Simulation summary

When Sr$_3$InGaSn$_2$ [#44] is calculated with r2SCAN, the density of states at the Fermi level is 0.28 per eV per atom.
When dicobalt silicide [#62] is calculated with r2SCAN, the density of states at the Fermi level is 0.47 per eV per atom.